Simulation summary

When the reaction MoCl5 → MoCl4* + Cl* at a full inhibitor layer of phenol (bound by phenol → C6H5O* + ½ H2; 2.7 per nm²), less one molecule per cell, on bare W(110) slab (surface cell area 1.48 nm²) is calculated with r2SCAN+rVV10, the reacting Mo-Cl distance at the transition state is 2.93 Å, the reacting Mo-W distance at the transition state is 3.21 Å and the reacting Cl-W distance at the transition state is 2.40 Å.